Simulation summary

Task: estimate the SevenNet-0 (machine-learned potential) result for PbCd₂ZnSe₄ (space group Pm).
Answer: formation energy per atom -0.57 eV/atom